{"compound": "vanadium silicide (VSi2)", "space_group": "No. 180", "system": "nitrogen interstitial defect", "method": "RPBE", "remark": "not checked against measurements", "relative formation energy of N (most stable site = 0) under extreme V-rich conditions, at which a native defect forms at no energy cost [eV]": 0.04, "relative formation energy of N (most stable site = 0) under extreme Si-rich conditions, at which a native defect forms at no energy cost [eV]": 0.64, "formation energy relative to the most stable N site, at the midpoint of the chemical potential range [eV]": 0.00}